formula & symmetry & system & theory & calculated smallest direct gap [eV] & experiment \\
\hline
4H-SiC & P63mc & -2.4% biaxial strain in the (0001) plane & GW (G₀W₀@PBE) & 4.188 & unstrained SiC (3C, F-43m): smallest direct gap = 6.0 eV (298 K) \\
Na2HgI4 & I-4 & -2% biaxial strain in the (001) plane & HSE06@PBE & 3.194 & - \\